Computed values

crystal  space group  system  method  B_0 [GPa]  observed
triclinic Li2SOH2  P1  P1 order with 58% unlike pairs  MACE-MPA-0 (machine-learned potential)  29  -
monoclinic Cu4CdSn  C2/m  -  PET-MAD-S 1.6 (machine-learned potential)  106  -
hexagonal MgZrS2  P6_3/mmc  -  MACE-MPA-0+D3(BJ) (machine-learned potential)  119  -
B2 PdAl  -  -  r²SCAN  171  -
4H-Ge  P63/mmc  -  GFN1-xTB (tight binding)  70  Ge (diamond structure, Fd-3m): bulk modulus 77 GPa (single crystal)
monoclinic Pd2Cu3In2  C2/m  on the lattice of Pd2Au3In2  PBEsol  54  -
tetragonal ScSF  P4/nmm  -  HSE06  128  -
CoNiAgCu  Pmm2  -  MACE-MPA-0 (machine-learned potential)  140  -
body-centered tetragonal elemental tin  I4/mmm  -  PBEsol  55  bulk modulus 56.65 GPa (body-centered tetragonal, high-pressure phase, extrapolated to zero pressure, diamond anvil XRD)
monoclinic CdHgZn2Se4  Pm  -  r²SCAN  57  -
rock salt indium monoarsenide  Fm-3m  on the lattice of InP  PBEsol  118  InAs (6-coordinate, Fm-3m): bulk modulus 40.6 GPa (high-pressure phase)
HfZr2S6  P-3m1  -  MACE-MPA-0 (machine-learned potential)  84  -
hexagonal TiCoGe  P6_3/mmc  -  MACE-MPA-0 (machine-learned potential)  172  -
trigonal NaBaVF6  P312  -  SevenNet-l3i5 (machine-learned potential)  45  -
hexagonal LaSeH  P-6m2  -  BEEF-vdW  69  -
Ti6RhPd  Pm-3  -  r²SCAN  152  -
rhombohedral Nb3Ti2Mo2  R-3m  -  PET-OMat-S (machine-learned potential)  163  -
Pd3Al2Sn3  R-3m  -  PET-OMAD-S (machine-learned potential)  99  -
Nb5Pd2  I4/mmm  -  MACE-MPA-0 (machine-learned potential)  185  -
rhombohedral Sc2InSe  R3m  -  PET-OMAD-S (machine-learned potential)  72  -
tetragonal W3Mo4  I4/mmm  -  MACE-MPA-0 (machine-learned potential)  334  -
tetragonal NbNi2Al  P4/mmm  on the lattice of NbPd2Al  r²SCAN  87  -
Co5Ni7  Cmmm  -  PBEsol  237  -
monoclinic Nb4Ru5Ag  C2/m  -  PET-MAD-S 1.6 (machine-learned potential)  194  -